First-principles data

| compound | system | method | remark | result |
|---|---|---|---|---|
| surface reaction AlH(CH$_{3}$)_ads → AlH_ads + CH$_{3}$_ads at the Al/Sc-terminated (111) surface of Al$_{3}$Sc | - | harmonic transition-state theory on rev-vdW-DF2 | this method missed its lab check on barriers | log₁₀ of the forward rate constant k$_{f}$ (s⁻¹) at 200 °C -1.2; log₁₀ of the forward rate constant k$_{f}$ (s⁻¹) at 300 °C 1.1; log₁₀ of the forward rate constant k$_{f}$ (s⁻¹) at 400 °C 2.7; log10 of the reverse rate constant in s⁻¹ at 300 °C, per site at unit coverages 5.8 |
| Al(C$_{2}$H$_{5}$)$_{3}$Cl(a) → Al(C$_{2}$H$_{5}$)$_{3}$(a) + Cl(a) on NiAl(110)-Al/Ni | - | harmonic transition-state theory on r²SCAN+rVV10//rev-vdW-DF2 | the same calculation in rev-vdW-DF2 missed its lab check on barriers; only an estimate, as no saddle converged | log₁₀ of the forward rate constant k$_{f}$ (s⁻¹) at 200 °C 9.4; log₁₀ of the forward rate constant k$_{f}$ (s⁻¹) at 300 °C 10.1; log₁₀ of the forward rate constant k$_{f}$ (s⁻¹) at 400 °C 10.7; log10 of the reverse rate constant in s⁻¹ at 300 °C, per site at unit coverages 7.2 |
| SiI$_{3}$OC(CH$_{3}$)(CHC(CH$_{3}$)(O))(ads) → SiI$_{2}$OC(CH$_{3}$)(CHC(CH$_{3}$)(O))(ads) + I(ads) on CoSi(100) (Co/Si-terminated) | - | harmonic transition-state theory on RPBE//rev-vdW-DF2 | a lower, chelated state may have been missed | log₁₀ of the forward rate constant k$_{f}$ (s⁻¹) at 200 °C 11.6; log₁₀ of the forward rate constant k$_{f}$ (s⁻¹) at 300 °C 11.9; log₁₀ of the forward rate constant k$_{f}$ (s⁻¹) at 400 °C 12.1 |
| elementary step *O$_{2}$ → 2 *O on Ir(111) in the presence of 1.2 adsorbed EtCp per nm² | in-plane cell area 1.61 nm² | harmonic transition-state theory on rev-vdW-DF2 | this method missed its lab check on clean surfaces' barriers | log₁₀ of the forward rate constant k$_{f}$ (s⁻¹) at 200 °C 10.4; log₁₀ of the forward rate constant k$_{f}$ (s⁻¹) at 300 °C 10.9; log₁₀ of the forward rate constant k$_{f}$ (s⁻¹) at 400 °C 11.2; log10 of the reverse rate constant in s⁻¹ at 300 °C, per site at unit coverages -7.9 |
| the reaction CHCHCHCHCHCHCHC* → CHCHCHCH* + CHCHCHC* on Al-terminated θ-CuAl2(001) | - | harmonic transition-state theory on rev-vdW-DF2 | this method missed its lab check on barriers | log₁₀ of the forward rate constant k$_{f}$ (s⁻¹) at 200 °C -1.8; log₁₀ of the forward rate constant k$_{f}$ (s⁻¹) at 300 °C 0.9; log₁₀ of the forward rate constant k$_{f}$ (s⁻¹) at 400 °C 2.8; log10 of the reverse rate constant in s⁻¹ at 300 °C, per site at unit coverages 4.8 |
| CH$_{2}$C(ads) → CH$_{2}$(ads) + C(ads) on Mo(111) | - | harmonic transition-state theory on RPBE//rev-vdW-DF2 | - | log₁₀ of the forward rate constant k$_{f}$ (s⁻¹) at 200 °C 3.5; log₁₀ of the forward rate constant k$_{f}$ (s⁻¹) at 300 °C 5.1; log₁₀ of the forward rate constant k$_{f}$ (s⁻¹) at 400 °C 6.3; log10 of the reverse rate constant in s⁻¹ at 300 °C, per site at unit coverages 6.7 |
| CH$_{2}$* + CN* formation from CH$_{2}$NC* on the (10$\bar{1}$1) plane of ε-TaN with a terminating N layer | - | harmonic transition-state theory on rev-vdW-DF2 | this method missed its lab check on barriers | log₁₀ of the forward rate constant k$_{f}$ (s⁻¹) at 200 °C 3.8; log₁₀ of the forward rate constant k$_{f}$ (s⁻¹) at 300 °C 5.5; log₁₀ of the forward rate constant k$_{f}$ (s⁻¹) at 400 °C 6.7; log10 of the reverse rate constant in s⁻¹ at 300 °C, per site at unit coverages -3.4 |
| the reaction CC(C)NH2* → CCNH2* + C* on Co(0001) | - | harmonic transition-state theory on RPBE//rev-vdW-DF2 | - | log₁₀ of the forward rate constant k$_{f}$ (s⁻¹) at 200 °C 0.8; log₁₀ of the forward rate constant k$_{f}$ (s⁻¹) at 300 °C 3.0; log₁₀ of the forward rate constant k$_{f}$ (s⁻¹) at 400 °C 4.6; log10 of the reverse rate constant in s⁻¹ at 300 °C, per site at unit coverages 6.3 |
| reaction Al(CH3CH(CH2)CH3)3Br* + TiBr3* → Al(CH3CH(CH2)CH3)2Br* + Ti(CH3CH(CH2)CH3)Br3* on Al-terminated γ-TiAl(110) | - | harmonic transition-state theory on r²SCAN+rVV10//rev-vdW-DF2 | the same calculation in rev-vdW-DF2 missed its lab check on barriers; the energy of spin polarization is rev-vdW-DF2's; the slab's lower magnetic state isn't used | log₁₀(k$_{1}$/s⁻¹), forward step, per site with θ = 1 for each adsorbed reactant, T = 200 °C 3.6; log₁₀(k$_{1}$/s⁻¹), forward step, per site with θ = 1 for each adsorbed reactant, T = 300 °C 5.0; log₁₀(k$_{1}$/s⁻¹), forward step, per site with θ = 1 for each adsorbed reactant, T = 400 °C 6.1 |
| elementary step Ti(CH$_{3}$C(CH$_{3}$)O)* ⟶ Ti* + CH$_{3}$C(CH$_{3}$)O* on N/Ti-terminated TiN(100) | - | harmonic transition-state theory on optB88-vdW//rev-vdW-DF2 | the same calculation in rev-vdW-DF2 missed its lab check on barriers | log₁₀ of the forward rate constant k$_{f}$ (s⁻¹) at 200 °C -4.6; log₁₀ of the forward rate constant k$_{f}$ (s⁻¹) at 300 °C -1.4; log₁₀ of the forward rate constant k$_{f}$ (s⁻¹) at 400 °C 0.9; log10 of the reverse rate constant in s⁻¹ at 300 °C, per site at unit coverages 12.6 |
| CH$_{3}$CH(CH$_{3}$)NCH$_{2}$(a) → CH$_{3}$CH(CH$_{3}$)NCH(a) + H(a) on NiSi(111)-Ni/Si | - | harmonic transition-state theory on RPBE//rev-vdW-DF2 | - | log₁₀ of the forward rate constant k$_{f}$ (s⁻¹) at 200 °C 7.9; log₁₀ of the forward rate constant k$_{f}$ (s⁻¹) at 300 °C 8.9; log₁₀ of the forward rate constant k$_{f}$ (s⁻¹) at 400 °C 9.6; log10 of the reverse rate constant in s⁻¹ at 300 °C, per site at unit coverages 7.7; reactive sticking coefficient at 300 °C (log10) -0.1 |
| the reaction WBr5* + SiH3* → WBr4* + SiH3Br* on Si-terminated tetragonal WSi2(112) | - | harmonic transition-state theory on rev-vdW-DF2 | this method missed its lab check on barriers; further bonds break past the saddle | log₁₀(k$_{1}$/s⁻¹), forward step, per site with θ = 1 for each adsorbed reactant, T = 200 °C 6.7; log₁₀(k$_{1}$/s⁻¹), forward step, per site with θ = 1 for each adsorbed reactant, T = 300 °C 8.0; log₁₀(k$_{1}$/s⁻¹), forward step, per site with θ = 1 for each adsorbed reactant, T = 400 °C 9.0 |
| the reaction cyclo[C(CH2)CHCHCHCH]* + O* → cyclo[C(CH)CHCHCHCH]* + OH* on Rh(211) | - | harmonic transition-state theory on optB88-vdW//rev-vdW-DF2 | the same calculation in rev-vdW-DF2 missed its lab check on barriers | log₁₀(k$_{1}$/s⁻¹), forward step, per site with θ = 1 for each adsorbed reactant, T = 200 °C 0.7; log₁₀(k$_{1}$/s⁻¹), forward step, per site with θ = 1 for each adsorbed reactant, T = 300 °C 2.9; log₁₀(k$_{1}$/s⁻¹), forward step, per site with θ = 1 for each adsorbed reactant, T = 400 °C 4.3; log10 of the reverse rate constant in s⁻¹ at 300 °C, per site at unit coverages 5.2 |
| the reaction CH3CHCH* → CH3CCH* + H* on Si-terminated C49-TiSi2(021) (axes a < c < b) | - | harmonic transition-state theory on r²SCAN+rVV10//rev-vdW-DF2 | the same calculation in rev-vdW-DF2 missed its lab check on barriers | log₁₀ of the forward rate constant k$_{f}$ (s⁻¹) at 200 °C 3.3; log₁₀ of the forward rate constant k$_{f}$ (s⁻¹) at 300 °C 4.9; log₁₀ of the forward rate constant k$_{f}$ (s⁻¹) at 400 °C 6.1; log10 of the reverse rate constant in s⁻¹ at 300 °C, per site at unit coverages 6.0 |
| fragmentation of adsorbed CH$_{2}$OH into CH$_{2}$ and OH adspecies on Si-terminated t-MoSi$_{2}$(112) | - | harmonic transition-state theory on optB88-vdW//rev-vdW-DF2 | the same calculation in rev-vdW-DF2 missed its lab check on barriers | log₁₀ of the forward rate constant k$_{f}$ (s⁻¹) at 200 °C 3.2; log₁₀ of the forward rate constant k$_{f}$ (s⁻¹) at 300 °C 4.8; log₁₀ of the forward rate constant k$_{f}$ (s⁻¹) at 400 °C 5.9; log10 of the reverse rate constant in s⁻¹ at 300 °C, per site at unit coverages -7.5 |
| reaction cyclo[CH(SiCl2)CHCHCHCH]* → (Cp)* + SiCl2* on Si-terminated ZrSi2(021) (axes c < a < b) | - | harmonic transition-state theory on RPBE//rev-vdW-DF2 | - | log₁₀ of the forward rate constant k$_{f}$ (s⁻¹) at 200 °C 9.0; log₁₀ of the forward rate constant k$_{f}$ (s⁻¹) at 300 °C 9.8; log₁₀ of the forward rate constant k$_{f}$ (s⁻¹) at 400 °C 10.3; log10 of the reverse rate constant in s⁻¹ at 300 °C, per site at unit coverages 4.1 |
| CH$_{3}$CHCH$_{2}$(ads) → CH$_{3}$CHCH(ads) + H(ads) on Ni-terminated δ-Ni$_{2}$Si(100) (axes b < a < c) | - | harmonic transition-state theory on rev-vdW-DF2 | this method missed its lab check on barriers | log₁₀ of the forward rate constant k$_{f}$ (s⁻¹) at 200 °C 4.3; log₁₀ of the forward rate constant k$_{f}$ (s⁻¹) at 300 °C 5.8; log₁₀ of the forward rate constant k$_{f}$ (s⁻¹) at 400 °C 6.8; log10 of the reverse rate constant in s⁻¹ at 300 °C, per site at unit coverages 9.1; reactive sticking coefficient at 300 °C (log10) -0.2 |
| the reaction SiClCH3* → CH3* + SiCl* on Si-terminated TaSi2(10-12) | - | harmonic transition-state theory on rev-vdW-DF2 | this method missed its lab check on barriers; a lower path, on which other bonds change too, may exist | log₁₀ of the forward rate constant k$_{f}$ (s⁻¹) at 200 °C -0.6; log₁₀ of the forward rate constant k$_{f}$ (s⁻¹) at 300 °C 1.8; log₁₀ of the forward rate constant k$_{f}$ (s⁻¹) at 400 °C 3.4; log10 of the reverse rate constant in s⁻¹ at 300 °C, per site at unit coverages -0.9 |
| CH$_{2}$C(C)C(ads) → CH$_{2}$CC(ads) + C(ads) on Ru(0001) | - | harmonic transition-state theory on r²SCAN+rVV10//rev-vdW-DF2 | the same calculation in rev-vdW-DF2 missed its lab check on barriers | log₁₀ of the forward rate constant k$_{f}$ (s⁻¹) at 200 °C 7.8; log₁₀ of the forward rate constant k$_{f}$ (s⁻¹) at 300 °C 8.8; log₁₀ of the forward rate constant k$_{f}$ (s⁻¹) at 400 °C 9.5; log10 of the reverse rate constant in s⁻¹ at 300 °C, per site at unit coverages 1.1 |
| NH$_{3}$* + O* -> NH$_{2}$* + OH* step on the Al-terminated Al$_{3}$Ta(110) slab | - | harmonic transition-state theory on rev-vdW-DF2 | this method missed its lab check on barriers | log₁₀(k$_{1}$/s⁻¹), forward step, per site with θ = 1 for each adsorbed reactant, T = 200 °C 8.0; log₁₀(k$_{1}$/s⁻¹), forward step, per site with θ = 1 for each adsorbed reactant, T = 300 °C 8.6; log₁₀(k$_{1}$/s⁻¹), forward step, per site with θ = 1 for each adsorbed reactant, T = 400 °C 9.0; log10 of the reverse rate constant in s⁻¹ at 300 °C, per site at unit coverages 7.4 |
| transfer of one iodine atom from adsorbed Mo(NH$_{3}$)I to the Mo/N-terminated β-Mo$_{2}$N(001) surface to leave adsorbed Mo(NH$_{3}$) | - | harmonic transition-state theory on r²SCAN+rVV10//rev-vdW-DF2 | the same calculation in rev-vdW-DF2 missed its lab check on barriers | log₁₀ of the forward rate constant k$_{f}$ (s⁻¹) at 200 °C 11.9; log₁₀ of the forward rate constant k$_{f}$ (s⁻¹) at 300 °C 11.9; log₁₀ of the forward rate constant k$_{f}$ (s⁻¹) at 400 °C 11.9; log10 of the reverse rate constant in s⁻¹ at 300 °C, per site at unit coverages 10.4 |
| the reaction CH3C(N)NCO* → CH3CN* + NCO* on Cu(111) | - | harmonic transition-state theory on optB88-vdW//rev-vdW-DF2 | the same calculation in rev-vdW-DF2 missed its lab check on barriers | log₁₀ of the forward rate constant k$_{f}$ (s⁻¹) at 200 °C 8.0; log₁₀ of the forward rate constant k$_{f}$ (s⁻¹) at 300 °C 8.9; log₁₀ of the forward rate constant k$_{f}$ (s⁻¹) at 400 °C 9.6; log10 of the reverse rate constant in s⁻¹ at 300 °C, per site at unit coverages 5.7 |
| loss of one Cl atom from adsorbed MoO$_{2}$Cl$_{2}$ to the surface, forming MoO$_{2}$Cl* and Cl*, on Si-terminated Mo$_{5}$Si$_{3}$(110) | - | harmonic transition-state theory on r²SCAN+rVV10//rev-vdW-DF2 | the same calculation in rev-vdW-DF2 missed its lab check on barriers; the barrier may be too low, as DFT didn't follow the whole path; it probably has a faster way to split | log₁₀ of the forward rate constant k$_{f}$ (s⁻¹) at 200 °C 7.9; log₁₀ of the forward rate constant k$_{f}$ (s⁻¹) at 300 °C 8.9; log₁₀ of the forward rate constant k$_{f}$ (s⁻¹) at 400 °C 9.6; log10 of the reverse rate constant in s⁻¹ at 300 °C, per site at unit coverages 1.8; reactive sticking coefficient at 300 °C (log10) 0.0 |
| the reaction SiI3CH2CHCH2* → CH2CHCH2* + SiI3* on Si-terminated PtSi(011) (axes b < a < c) | - | harmonic transition-state theory on optB88-vdW//rev-vdW-DF2 | the same calculation in rev-vdW-DF2 missed its lab check on barriers; a much lower path may exist; only an estimate, as no saddle converged | log₁₀ of the forward rate constant k$_{f}$ (s⁻¹) at 200 °C -0.4; log₁₀ of the forward rate constant k$_{f}$ (s⁻¹) at 300 °C 2.2; log₁₀ of the forward rate constant k$_{f}$ (s⁻¹) at 400 °C 4.0; reactive sticking coefficient at 300 °C (log10) -0.4 |
| dissociation of adsorbed cyclo[CH(SiCl$_{2}$)CHCHCHCH] into adsorbed Cp and SiCl$_{2}$ on Si-terminated IrSi(011) (lattice parameters b < a < c) | - | harmonic transition-state theory on rev-vdW-DF2 | this method missed its lab check on barriers | log₁₀ of the forward rate constant k$_{f}$ (s⁻¹) at 200 °C 2.2; log₁₀ of the forward rate constant k$_{f}$ (s⁻¹) at 300 °C 4.3; log₁₀ of the forward rate constant k$_{f}$ (s⁻¹) at 400 °C 5.7; log10 of the reverse rate constant in s⁻¹ at 300 °C, per site at unit coverages 6.4 |
| reaction Al(C2H5)2* + TiCpCl3* → Al(C2H5)2Cl* + TiCpCl2* on Al-terminated Al3Ti(110) | - | harmonic transition-state theory on optB88-vdW//rev-vdW-DF2 | the same calculation in rev-vdW-DF2 missed its lab check on barriers; a lower minimum lies just before the saddle | log₁₀(k$_{1}$/s⁻¹), forward step, per site with θ = 1 for each adsorbed reactant, T = 200 °C 11.7; log₁₀(k$_{1}$/s⁻¹), forward step, per site with θ = 1 for each adsorbed reactant, T = 300 °C 11.5; log₁₀(k$_{1}$/s⁻¹), forward step, per site with θ = 1 for each adsorbed reactant, T = 400 °C 11.5 |
| loss of the acac ligand from Al(acac)(CH$_{3}$)$_{2}$* yielding Al(CH$_{3}$)$_{2}$* + acac* on the Al/Co termination of CoAl(110) | acac: acetylacetonate | harmonic transition-state theory on rev-vdW-DF2 | this method missed its lab check on barriers; the program warned about an electronic state; only an estimate, as no saddle converged | log₁₀ of the forward rate constant k$_{f}$ (s⁻¹) at 200 °C 3.8; log₁₀ of the forward rate constant k$_{f}$ (s⁻¹) at 300 °C 5.6; log₁₀ of the forward rate constant k$_{f}$ (s⁻¹) at 400 °C 6.9; log10 of the reverse rate constant in s⁻¹ at 300 °C, per site at unit coverages 9.7; reactive sticking coefficient at 300 °C (log10) 0.0 |
| dissociation of adsorbed CH$_{3}$NC(CH$_{2}$)NCH$_{3}$ into adsorbed CH$_{3}$NCNCH$_{3}$ and CH$_{2}$ on the Si-terminated CoSi$_{2}$(111) surface precovered with 16.1 silicon atoms per nm² | in-plane cell area 1.12 nm² | harmonic transition-state theory on RPBE//rev-vdW-DF2 | the barrier may be too high, as the path starts above the reactants' lowest state; the surface itself rearranges | log₁₀ of the forward rate constant k$_{f}$ (s⁻¹) at 200 °C -5.1; log₁₀ of the forward rate constant k$_{f}$ (s⁻¹) at 300 °C -1.8; log₁₀ of the forward rate constant k$_{f}$ (s⁻¹) at 400 °C 0.6; log10 of the reverse rate constant in s⁻¹ at 300 °C, per site at unit coverages 3.9 |